Computed values

Crystal; Symmetry; System; Theory; Remark; Result
monoclinic Au6Ag2In intermetallic; C2/m; (010)-oriented surface, 4.2 Å slab; HSE; -; work function Φ 4.72 eV
Pb2CdSe2Te; P-3m1; neutral Te-on-Pb antisite, 24-atom cell, from the pure elements; HSE; doubtful: it includes the strain energy of another functional's geometry; defect formation enthalpy ΔHf 1.71 eV
SrAu2AgZn2; P-3m1; (10-10) surface, 15.4 Å film; r²SCAN; -; surface energy σ 1.03 J m-2
(100) orthorhombic HgZnSeTe surface; Pmn2_1; 4.3 Å slab; HSE; -; electron affinity (EA) 3.38 eV